| Formula | Symmetry | System | Theory | E_vac − E_VBM [eV] |
|---|---|---|---|---|
| Ge3C(11-20) surface | P3m1, #156 | 7.1 Å slab | PBE | 4.3 |